Computed values

When the etch step (*O)2SiF2 + H2O(g) → (*O)SiF2(OH) + *OH (H2O breaking the Si-O back bond) on α-quartz SiO2(0001) with 9.7 geminal silanols per nm² (1.44 nm² cell) is calculated with r2SCAN+rVV10, the new silicon–oxygen bond length in the product is 1.62 Å and the new oxygen–hydrogen bond length in the product is 0.97 Å.